Simulation summary

| formula | space group | theory | calcium 3d density of states at the Fermi energy per eV per calcium atom | cobalt 3d density of states at the Fermi energy per eV per cobalt atom | platinum 5d density of states at the Fermi energy per eV per platinum atom | silicon 3p density of states at the Fermi energy per eV per silicon atom |
|---|---|---|---|---|---|---|
| CaCo2PtSi2 | Imma | r²SCAN | 0.11 | 0.23 | 0.079 | 0.064 |